Calculated properties

When the (001) surface of NbSi (Cmcm) (ending in half a plane of NbSi over NbSi) is calculated with DFT-r2SCAN, the change in distance of the outermost Nb atoms from the slab midplane on relaxation is -0.40 Å and the change in distance of the outermost Si atoms from the slab midplane on relaxation is 0.05 Å.
We ran r2SCAN+rVV10 on monoclinic MgAsS3 (C2/m, No. 12) and found that its E_exf is 15.7 meV Å⁻², its per-atom exfoliation energy is 52 meV/atom, its monolayer ionization potential is 6.96 eV, its χ (monolayer) is 4.40 eV and its vertical distance between the top and bottom atoms of a layer is 3.33 Å.
We ran DFT-HSE06 on a (10-14)-oriented surface of rhombohedral MgSe (magnesium selenide) (R3m, No. 160) (terminated by Se over Mg, from the bulk band edges) and found that its ionization energy is 6.5 eV.
We ran r2SCAN+rVV10 on a (011)-oriented surface of orthorhombic cesium manganese tin telluride Cs2MnSnTe4 (Fddd, No. 70) (terminated by Cs over Te) and found that its calculated surface band gap is 1.16 eV.
We ran DFT-r2SCAN on the complex formed by O-site N and an O-site vacancy in hafnon (hafnium silicate) (remark: the host may rearrange around N_O–v_O(+6); N_O–v_O(+6) may not be converged) and found that its metastable transition level (+6/+5) above Ev is 0.26 eV.
When Hf-site Nb in triclinic yttrium hafnium oxide Y4Hf3O12 (P-1, No. 2) (site 2i at 0.49 0.99 0.75) is calculated with DD-RSH-CAM, the donor level (+1/0) above Ev is 4.55 eV, the donor level (+1/0) below Ec is 2.82 eV, the acceptor level (0/−1) above Ev is 5.55 eV, the acceptor level (0/−1) below Ec is 1.82 eV, the transition level (−1/−3) above Ev is 6.28 eV and the transition level (−1/−3) below Ec is 1.09 eV.
We ran r2SCAN+U on orthorhombic LaTiO3 (Pnma) and found that its E above hull is 0.0 meV/atom and its ρ is 6.18 g/cm3.
We ran r2SCAN with HSE06 band edges on Sr-site Eu in tetragonal SrMg3SiN4 (I41/a, No. 88) (in the growth that favours it most) and found that its formation energy (EF = Eg/2) is 0.00 eV.
When an O-site vacancy in monoclinic magnesium zinc oxide Mg5ZnO6 (C2/m, No. 12) (site 8j at 0.25 0.17 0.25) is calculated with DD-RSH-CAM (remark: further charges may be stable), the double donor level (+2/+1) above Ev is 3.74 eV, the double donor level (+2/+1) below Ec is 3.70 eV, the donor level (+1/0) above Ev is 4.55 eV and the donor level (+1/0) below Ec is 2.88 eV.
When C on P's site in In4AsP3 (Amm2) (site 4d at 0 0.25 0.62, in the growth that favours it most) is calculated with r2SCAN+rVV10 with HSE06 band edges, the formation energy (EF = Eg/2) is 2.45 eV.
We ran DFT-r2SCAN on the complex formed by La-site Si and a native O interstitial in hexagonal lanthanum oxide (P-3m1, No. 164) (remark: the host may rearrange around O_i(+2)) and found that its E_bind for (Si_La-O_i)[+3] formed from Si_La[+1] + O_i[+2] (isolated defects minus complex) is 0.07 eV.
We ran DFT-r2SCAN on the (011) surface of BiVO4 (Pbcn) (ending in BiO (out of BiVO2) over O, VO (out of BiVO2) and O, from the bulk band edges) and found that its ionization energy is 6.8 eV.